Formula; Space group; Case; Method; Remark; Result
cassiterite (SnO2); -; Au_Sn defect, μ_tot(q = +1) = 0 μB, μ_tot(q = 0) = 1 μB; DD-r2SCAN + one-dimensional multiphonon theory with HSE06 coupling; "other routes probably dominate; such values missed their lab check badly, and real capture can be far faster"; hole-capture cross section of the 0 charge state at 300 K, direct multiphonon process 2.6e-22 cm²
monoclinic ZrO2; -; Bi_Zr defect, μ_tot(q = +1) = 0 μB, μ_tot(q = 0) = 1 μB; r2SCAN + one-dimensional multiphonon theory with HSE06 coupling; "one charge is never the lowest (negative U); other routes probably dominate; such values missed their lab check badly, and real capture can be far faster"; direct MPE electron capture cross section at 300 K (initial charge +1) 6.6e-20 cm²
hexagonal La2O3; P-3m1; Cu on La's site, net spin 1 μB at charge -1 and 0 μB at charge -2; r2SCAN + one-dimensional multiphonon theory with HSE06 coupling; "it has rearranged away from the named sites; one vibration describes it poorly; such values missed their lab check badly, and real capture can be far faster"; direct MPE electron capture cross section at 300 K (initial charge -1) 2.2e-18 cm²
β-Si3N4; -; P_Si-P_Si associate, μ_tot(q = 0) = 0 μB, μ_tot(q = -1) = 1 μB; r2SCAN + one-dimensional multiphonon theory with HSE06 coupling; "it has rearranged away from the named sites; one charge is never the lowest (negative U); other routes probably dominate; such values missed their lab check badly, and real capture can be far faster"; hole-capture cross section of the -1 charge state at 300 K, direct multiphonon process 3.5e-22 cm²
hexagonal GeO2; -; Mg_Ge defect, M_tot = 0 μ_B at q = 0, M_tot = 1 μ_B at q = -1, metastable state at q = -1; DD-r2SCAN + one-dimensional multiphonon theory with HSE06 coupling; "it has rearranged away from the named sites; one vibration describes it poorly; from an extrapolated curve; such values missed their lab check badly, and real capture can be far faster"; direct MPE electron capture cross section at 300 K (initial charge 0) 7.4e-18 cm²
4H-SiC; P63mc; P on C's site next to P on Si's site, on the hexagonal site of C and the quasi-cubic site of Si, net spin 0 μB at charge +2 and 1 μB at charge +1; r2SCAN + one-dimensional multiphonon theory with HSE06 coupling; "one charge is never the lowest (negative U); the pair isn't bound at some charges; from an extrapolated curve; near or past the s-wave limit, so it only shows fast capture; such values missed their lab check badly, and real capture can be far faster"; direct MPE electron capture cross section at 300 K (initial charge +2) 5.9e-13 cm²
diamond cubic Si; Fd-3m, no. 227; O_Si defect, μ_tot(q = +1) = 1 μB, μ_tot(q = 0) = 0 μB; HSE06 + one-dimensional multiphonon theory; "it has rearranged away from the named sites; a lower electronic state was found; one vibration describes it poorly; such values missed their lab check badly, and real capture can be far faster"; "hole-capture cross section of the 0 charge state at 300 K, direct multiphonon process 8.5e-17 cm²; hole-capture cross section of the 0 charge state at 150 K, direct multiphonon process 2.6e-18 cm²; hole-capture cross section of the 0 charge state at 450 K, direct multiphonon process 2.3e-16 cm²; direct multiphonon rate coefficient for hole capture at T = 300 K into the defect with initial charge q = 0 1.3e-09 cm³/s; thermal activation energy of σ_p near 300 K, hole capture by the defect in charge state 0 0.08 eV"
wurtzite GaN; -; S_N-F_N associate, M_tot = 0 μ_B at q = +3, M_tot = 1 μ_B at q = +2, metastable state at q = +3; HSE06 + one-dimensional multiphonon theory; "one charge is never the lowest (negative U); the pair isn't bound at some charges; one vibration describes it poorly; the repulsion is overstated; such values missed their lab check badly, and real capture can be far faster"; "hole-capture cross section of the +2 charge state at 300 K, direct multiphonon process 5e-21 cm²; hole-capture cross section of the +2 charge state at 150 K, direct multiphonon process 9.4e-23 cm²; hole-capture cross section of the +2 charge state at 450 K, direct multiphonon process 3.9e-20 cm²; direct multiphonon rate coefficient for hole capture at T = 300 K into the defect with initial charge q = +2 5.1e-14 cm³/s; thermal activation energy of σ_p near 300 K, hole capture by the defect in charge state +2 0.14 eV"
zinc-blende ZnS; F-43m; Pb on Zn's site, net spin 1 μB at charge +1 and 0 μB at charge 0; HSE06 + one-dimensional multiphonon theory; "other routes probably dominate; depends on where the coupling is taken; such values missed their lab check badly, and real capture can be far faster"; "hole-capture cross section of the 0 charge state at 300 K, direct multiphonon process 8.8e-23 cm²; hole-capture cross section of the 0 charge state at 150 K, direct multiphonon process 6.4e-24 cm²; hole-capture cross section of the 0 charge state at 450 K, direct multiphonon process 7.2e-22 cm²; direct multiphonon rate coefficient for hole capture at T = 300 K into the defect with initial charge q = 0 1e-15 cm³/s; thermal activation energy of σ_p near 300 K, hole capture by the defect in charge state 0 0.13 eV"
monoclinic Ga2O3; -; V_Ga-Mg_Ga associate, at Ga sites with 4 O neighbors (average 1.84 Å) and 4 O neighbors (average 1.84 Å), spin moment 2 μB in the +2 charge state and 1 μB in the +1 charge state; HSE06 + one-dimensional multiphonon theory; "the same atoms are lower as another defect; from an extrapolated curve; other routes probably dominate; such values missed their lab check badly, and real capture can be far faster"; "direct MPE electron capture cross section at 300 K (initial charge +2) 1.1e-22 cm²; direct MPE electron capture cross section at 150 K (initial charge +2) 3.2e-24 cm²; direct MPE electron capture cross section at 450 K (initial charge +2) 3.4e-21 cm²; C_n (300 K, direct multiphonon capture, defect charge q = +2 before capture) 2.4e-15 cm³/s; E_σ for electron capture near 300 K, initial charge state q = +2 0.20 eV"
ZB GaAs; -; V_As-B_Ga associate, M_tot = 1 μ_B at q = 0, M_tot = 0 μ_B at q = -1, metastable state at q = 0; HSE06 + one-dimensional multiphonon theory; "the same atoms are lower as another defect; a lower electronic state was found; the pair isn't bound at some charges; one vibration describes it poorly; other routes probably dominate; such values missed their lab check badly, and real capture can be far faster"; "hole-capture cross section of the -1 charge state at 300 K, direct multiphonon process 9.5e-23 cm²; hole-capture cross section of the -1 charge state at 450 K, direct multiphonon process 2.6e-21 cm²; direct multiphonon rate coefficient for hole capture at T = 300 K into the defect with initial charge q = -1 1.5e-15 cm³/s; thermal activation energy of σ_p near 300 K, hole capture by the defect in charge state -1 0.21 eV"
ordered Hf0.5Zr0.5O2; Pc, no. 7; Rh_Hf defect, μ_tot(q = +1) = 2 μB, μ_tot(q = 0) = 1 μB; r2SCAN + one-dimensional multiphonon theory with HSE06 coupling; "the host also self-traps holes; near or past the s-wave limit, so it only shows fast capture; such values missed their lab check badly, and real capture can be far faster"; hole-capture cross section of the 0 charge state at 300 K, direct multiphonon process 1.9e-14 cm²
alpha-Al2O3; R-3c, no. 167; C_O defect, μ_tot(q = +2) = 0 μB, μ_tot(q = +1) = 1 μB; DD-r2SCAN + one-dimensional multiphonon theory with HSE06 coupling; "it has rearranged away from the named sites; a lower electronic state was found; one charge is never the lowest (negative U); depends on where the coupling is taken; such values missed their lab check badly, and real capture can be far faster"; hole-capture cross section of the +1 charge state at 300 K, direct multiphonon process 1.5e-23 cm²
tetragonal SrTiO3; I4/mcm, no. 140; Tc_Ti defect, μ_tot(q = +1) = 2 μB, μ_tot(q = 0) = 3 μB; HSE06 + one-dimensional multiphonon theory; "the carrier changes its orbital on the way; depends on the cell's size; may include a distortion of the host itself; other routes probably dominate; such values missed their lab check badly, and real capture can be far faster"; "direct MPE electron capture cross section at 300 K (initial charge +1) 8.3e-17 cm²; direct MPE electron capture cross section at 150 K (initial charge +1) 7.3e-17 cm²; direct MPE electron capture cross section at 450 K (initial charge +1) 1.2e-16 cm²; C_n (300 K, direct multiphonon capture, defect charge q = +1 before capture) 9.5e-10 cm³/s; E_σ for electron capture near 300 K, initial charge state q = +1 0.02 eV"
alpha-quartz SiO2; P3221, no. 154; S_O-F_O associate, M_tot = 1 μ_B at q = 0, M_tot = 0 μ_B at q = -1, metastable state at q = 0; HSE06 + one-dimensional multiphonon theory; "it has rearranged away from the named sites; one charge is never the lowest (negative U); one vibration describes it poorly; such values missed their lab check badly, and real capture can be far faster"; "direct MPE electron capture cross section at 300 K (initial charge 0) 3.1e-14 cm²; direct MPE electron capture cross section at 150 K (initial charge 0) 4.4e-14 cm²; direct MPE electron capture cross section at 450 K (initial charge 0) 2.5e-14 cm²; C_n (300 K, direct multiphonon capture, defect charge q = 0 before capture) 5.1e-07 cm³/s; E_σ for electron capture near 300 K, initial charge state q = 0 -0.01 eV"
w-AlN; -; Ag_Al defect, μ_tot(q = -1) = 1 μB, μ_tot(q = -2) = 0 μB; r2SCAN + one-dimensional multiphonon theory with HSE06 coupling; "the carrier changes its orbital on the way; from an extrapolated curve; other routes probably dominate; such values missed their lab check badly, and real capture can be far faster"; hole-capture cross section of the -2 charge state at 300 K, direct multiphonon process 2.5e-18 cm²